{"formula": "monoclinic zirconia", "case": "v_{Zr}–v_{O} pair, charge -1, spin 1/2, on the O site with 3 Zr at a mean 2.09 Å, about C1 symmetry, nucleus: Zr with 7 O at 2.06 to 2.26 Å, 2.22 Å from the atom with the most spin", "xc": "PBEsol on HSE06 geometries", "remark": "this charge is never the stable one; the isotropic part lacks core polarization", "axial hyperfine parameter b of ⁹¹Zr (defined by A∥ = a + 2b) [MHz]": 0.21}